Simulation summary

LDA predicts that a (110)-oriented surface of MnZn intermetallic in Pm-3m, cubic (17.0 Å film) (remark: not the ground state) has a surface energy of 2.60 J/m2. PBE gives ZrTiSi2N4O2 in P1 a mean electron mass of 2.56 m_e. optB88-vdW gives an iodine atom occupying a tellurium lattice site (ITe) in Pt2S2SeTe in Pm, monoclinic (1 in 4) a density of states within about 0.4 eV of the Fermi level of 0.291 states/eV per atom. PBEsol predicts that the (010) surface of CdCrTe2 in R3m (6.7 Å film) has a surface energy of 0.37 J/m2.